DFT results

Compound & Space group & Theory & Result & experiment \\
\hline
Na2AcAlH8 & P2/m & r2SCAN shifted to the HSE06 gap & n∞ 1.99; ε∞ 3.94; 589 nm refractive index 2.07; optical anisotropy Δn in the long-wavelength limit 0.091; birefringence at 589 nm 0.106; direct absorption edge (α = 1 μm⁻¹) 3.82 eV & - \\
Li5AgS3 & C2/c & r2SCAN shifted to the HSE06 gap & n∞ 2.10; ε∞ 4.39; 589 nm refractive index 2.18; optical anisotropy Δn in the long-wavelength limit 0.019; birefringence at 589 nm 0.035; Abbe number Vd 18 & - \\
RbBi3O4Cl2 & Amm2 & r2SCAN shifted to the HSE06 gap & n∞ 2.09; ε∞ 4.38; 589 nm refractive index 2.16; optical anisotropy Δn in the long-wavelength limit 0.140; birefringence at 589 nm 0.158; Abbe number Vd 22 & - \\
C10H12CdN10O4S2 & P21/c & r2SCAN+rVV10 shifted to the HSE06 gap & n∞ 1.71; ε∞ 2.94; 589 nm refractive index 1.74; optical anisotropy Δn in the long-wavelength limit 0.234; birefringence at 589 nm 0.256; Abbe number Vd 36 & - \\
C15H12F2N4O & P-1 & r2SCAN+rVV10 shifted to the HSE06 gap & n∞ 1.87; ε∞ 3.50; 589 nm refractive index 1.97; optical anisotropy Δn in the long-wavelength limit 0.609; birefringence at 589 nm 0.766; Abbe number Vd 9.9 & - \\
Li4ZnN3H3 & Imm2 & r2SCAN shifted to the HSE06 gap & n∞ 1.91; ε∞ 3.63; 589 nm refractive index 1.95; optical anisotropy Δn in the long-wavelength limit 0.097; birefringence at 589 nm 0.129; Abbe number Vd 25 & - \\
Sr3LaBi3 & P213 & r2SCAN+rVV10 shifted to the HSE06 gap & n∞ 3.51; ε∞ 12.3; 589 nm refractive index 4.13; direct absorption edge (α = 1 μm⁻¹) 1.14 eV; theoretical blueshift of the absorption onset from the bandgap 0.03 eV; direct absorption edge (α = 10 μm⁻¹) 1.58 eV & - \\
Ca2NiCoN2 & Pmmm & r2SCAN shifted to the HSE06 gap & n∞ 4.71; ε∞ 22.1; 589 nm refractive index 2.24; optical anisotropy Δn in the long-wavelength limit 2.816; birefringence at 589 nm 2.916; direct absorption edge (α = 1 μm⁻¹) 0.82 eV & - \\
RaCoF6 & P-1 & r2SCAN+U shifted to the HSE06 gap & n∞ 1.71; ε∞ 2.93; 589 nm refractive index 1.75; optical anisotropy Δn in the long-wavelength limit 0.025; birefringence at 589 nm 0.027; Abbe number Vd 25 & - \\
Rb3LaNp2Te6 & C2/m & r2SCAN+rVV10 shifted to the HSE06 gap & n∞ 2.43; ε∞ 5.90; 589 nm refractive index 2.93; optical anisotropy Δn in the long-wavelength limit 0.256; birefringence at 589 nm 0.828; direct absorption edge (α = 1 μm⁻¹) 2.04 eV & - \\
Re2PCl13 & P21/m & r2SCAN+rVV10 shifted to the HSE06 gap & n∞ 2.01; ε∞ 4.05; 589 nm refractive index 2.11; optical anisotropy Δn in the long-wavelength limit 0.189; birefringence at 589 nm 0.267; Abbe number Vd 11 & - \\
stillwellite-type PbBPO5 & - & r2SCAN shifted to the HSE06 gap + SOC & n∞ 1.85; ε∞ 3.44; 589 nm refractive index 1.89; optical anisotropy Δn in the long-wavelength limit 0.028; birefringence at 589 nm 0.030; Abbe number Vd 40 & - \\
Ag2VF7 & C2/c & r2SCAN shifted to the HSE06 gap & n∞ 2.21; ε∞ 4.86; 589 nm refractive index 2.39; optical anisotropy Δn in the long-wavelength limit 0.092; birefringence at 589 nm 0.607; direct absorption edge (α = 1 μm⁻¹) 1.30 eV & - \\
SrFePuN3 & P21/m & r2SCAN shifted to the HSE06 gap & n∞ 2.88; ε∞ 8.29; 589 nm refractive index 3.81; optical anisotropy Δn in the long-wavelength limit 0.883; birefringence at 589 nm 2.130; direct absorption edge (α = 1 μm⁻¹) 2.05 eV & - \\
C10H10CoI & Cmcm & r2SCAN+rVV10 shifted to the HSE06 gap & n∞ 1.88; ε∞ 3.53; 589 nm refractive index 1.94; optical anisotropy Δn in the long-wavelength limit 0.246; birefringence at 589 nm 0.336; Abbe number Vd 15 & - \\
Mg2FeNb2O8 & C2/c & r2SCAN+U shifted to the HSE06 gap & n∞ 2.11; ε∞ 4.46; 589 nm refractive index 2.18; optical anisotropy Δn in the long-wavelength limit 0.070; birefringence at 589 nm 0.074; direct absorption edge (α = 1 μm⁻¹) 2.94 eV & - \\
Ga2SbTe4 & P4/nnc & r2SCAN+rVV10 shifted to the HSE06 gap & n∞ 3.46; ε∞ 12.0; 589 nm refractive index 4.29; optical anisotropy Δn in the long-wavelength limit 0.278; birefringence at 589 nm 0.461; direct absorption edge (α = 1 μm⁻¹) 1.56 eV & - \\
NaMn(CO3)2 & P-1 & r2SCAN+U shifted to the HSE06 gap & n∞ 1.81; ε∞ 3.28; 589 nm refractive index 1.88; optical anisotropy Δn in the long-wavelength limit 0.409; birefringence at 589 nm 0.486; Abbe number Vd 14 & - \\
Rb2PbBe2F8 & R-3m & r2SCAN shifted to the HSE06 gap + SOC & n∞ 1.54; ε∞ 2.38; 589 nm refractive index 1.56; optical anisotropy Δn in the long-wavelength limit 0.011; birefringence at 589 nm 0.011; Abbe number Vd 56 & - \\
Cs2SrSnO4 & I-4 & r2SCAN shifted to the HSE06 gap & n∞ 1.73; ε∞ 2.99; 589 nm refractive index 1.76; optical anisotropy Δn in the long-wavelength limit 0.027; birefringence at 589 nm 0.028; Abbe number Vd 32 & - \\
FrNiInF6 & Imma & r2SCAN+U shifted to the HSE06 gap & n∞ 1.52; ε∞ 2.31; 589 nm refractive index 1.53; optical anisotropy Δn in the long-wavelength limit 0.016; birefringence at 589 nm 0.017; Abbe number Vd 67 & - \\
Na3Li3HgBr8 & R-3m & r2SCAN+rVV10 shifted to the HSE06 gap & n∞ 1.86; ε∞ 3.45; 589 nm refractive index 1.91; optical anisotropy Δn in the long-wavelength limit 0.020; birefringence at 589 nm 0.026; Abbe number Vd 22 & - \\
Ni2HfGeO6 & R3 & r2SCAN+U shifted to the HSE06 gap & n∞ 2.02; ε∞ 4.07; 589 nm refractive index 2.05; optical anisotropy Δn in the long-wavelength limit 0.016; birefringence at 589 nm 0.016; Abbe number Vd 41 & - \\
Ca2CuCoN2 & Pmmm & r2SCAN shifted to the HSE06 gap & n∞ 3.23; ε∞ 10.4; 589 nm refractive index 2.89; optical anisotropy Δn in the long-wavelength limit 0.520; birefringence at 589 nm 1.523; direct absorption edge (α = 1 μm⁻¹) 1.26 eV & - \\
α-Co2SiO4 & - & r2SCAN+U shifted to the HSE06 gap & n∞ 1.83; ε∞ 3.34; 589 nm refractive index 1.86; optical anisotropy Δn in the long-wavelength limit 0.032; birefringence at 589 nm 0.034; Abbe number Vd 43 & Co2SiO4 (beta (modified spinel), Imma): refractive index = 1.91 (at 589 nm, least principal value) \\
SrIn4Se7 & Pmn21 & r2SCAN+rVV10 shifted to the HSE06 gap & n∞ 2.51; ε∞ 6.31; 589 nm refractive index 2.79; optical anisotropy Δn in the long-wavelength limit 0.158; birefringence at 589 nm 0.196; direct absorption edge (α = 1 μm⁻¹) 2.27 eV & - \\
Rb2NaVI6 & C2/m & r2SCAN+U+rVV10 shifted to the HSE06 gap & n∞ 2.01; ε∞ 4.04; 589 nm refractive index 2.38; optical anisotropy Δn in the long-wavelength limit 0.148; birefringence at 589 nm 0.758; direct absorption edge (α = 1 μm⁻¹) 1.98 eV & - \\
TlCdZrF7 & Cmcm & r2SCAN shifted to the HSE06 gap & n∞ 1.62; ε∞ 2.64; 589 nm refractive index 1.64; optical anisotropy Δn in the long-wavelength limit 0.011; birefringence at 589 nm 0.013; Abbe number Vd 49 & - \\
Hg2NiF8 & C2/m & r2SCAN+U+rVV10 shifted to the HSE06 gap & n∞ 2.03; ε∞ 4.12; 589 nm refractive index 2.22; optical anisotropy Δn in the long-wavelength limit 0.191; birefringence at 589 nm 0.345; direct absorption edge (α = 1 μm⁻¹) 2.53 eV & - \\
Na2ZnHf2Se6 & C2/m & r2SCAN+rVV10 shifted to the HSE06 gap & n∞ 2.70; ε∞ 7.30; 589 nm refractive index 3.13; optical anisotropy Δn in the long-wavelength limit 0.391; birefringence at 589 nm 0.746; direct absorption edge (α = 1 μm⁻¹) 2.35 eV & - \\
NaGaTeO5 & C2/c & r2SCAN shifted to the HSE06 gap & n∞ 1.79; ε∞ 3.21; 589 nm refractive index 1.82; optical anisotropy Δn in the long-wavelength limit 0.015; birefringence at 589 nm 0.012; Abbe number Vd 36 & - \\
Rb2OsI2Br4 & Fmmm & r2SCAN+rVV10 shifted to the HSE06 gap & n∞ 2.16; ε∞ 4.66; 589 nm refractive index 2.62; optical anisotropy Δn in the long-wavelength limit 0.198; birefringence at 589 nm 0.715; direct absorption edge (α = 1 μm⁻¹) 2.23 eV & - \\